DFT results

r2SCAN+rVV10 with HSE06 band edges run on Pd(111) on Sr-ended SrHfO3(101) (orthorhombic perovskite structure) finished: electron injection barrier = 3.27 eV
r2SCAN with hybrid band edges run on 4H-SiC with an amorphous Mg2Nb2O7 overlayer (remark: a learned potential made the glass; this method failed a lab check: barrier for electrons) finished: conduction band step from the semiconductor to the insulator = -0.038 eV
r2SCAN with HSE06 band edges run on Hf5Si3 on Si(111), with segregated Ga (remark: this method failed its lab check) finished: electron injection barrier = 0.50 eV, hole injection barrier = 0.62 eV
r2SCAN+rVV10 with HSE06 band edges run on FeCo (110) contact to cubic C (110) (remark: this method failed a lab check: a barrier's change between two metals on one substrate) finished: electron injection barrier = 4.03 eV, hole injection barrier = 1.27 eV
r2SCAN+rVV10 with HSE06 band edges run on FePd (001) contact to SiO2 (100) [P41212] (remark: this method failed a lab check: a barrier's change between two metals on one substrate) finished: electron injection barrier = 2.93 eV, hole injection barrier = 4.62 eV
r2SCAN with HSE06 band edges run on Cr–InAs (001) interface (remark: this method failed a lab check: a barrier's change between two contacts on one III–V crystal; this method failed a lab check: a barrier's change between two nitrides or other such compounds on Si or Ge) finished: electron injection barrier = -0.39 eV, hole injection barrier = 0.64 eV
r2SCAN+rVV10 with HSE06 band edges run on NbAs (103) contact to La2Zr2O7 (110) (remark: this method failed a lab check: a barrier's change between two metals on one substrate) finished: electron injection barrier = 2.14 eV, hole injection barrier = 3.41 eV
r2SCAN with hybrid band edges run on amorphous Hf0.7Al0.3O1.85 on GaAs (remark: a learned potential made the glass; this method failed its lab check) finished: conduction band step from the semiconductor to the insulator = 2.149 eV, valence band step from the insulator to the semiconductor = 2.997 eV
r2SCAN+rVV10 with HSE06 band edges run on Sn (100) contact to ThS2 (100) (remark: this method failed a lab check: a barrier's change between two metals on one substrate) finished: electron injection barrier = -0.21 eV, hole injection barrier = 1.85 eV
r2SCAN+rVV10 with HSE06 band edges run on ScAl3 (110) contact to InGaAs2 (112) [zincblende (110)] (remark: this method failed a lab check: a barrier's change between two metals on one substrate) finished: electron injection barrier = 0.23 eV, hole injection barrier = 0.33 eV
r2SCAN+rVV10 with HSE06 band edges run on Ti (10-10) contact to YTaO4 (010) (remark: this method failed a lab check: a barrier's change between two metals on one substrate) finished: electron injection barrier = 1.27 eV, hole injection barrier = 4.36 eV
r2SCAN+rVV10 with HSE06 band edges run on ZrGe (010) contact to TiO2 (101) [I41/amd] (remark: this method failed a lab check: a barrier's change between two metals on one substrate) finished: electron injection barrier = 0.16 eV, hole injection barrier = 3.43 eV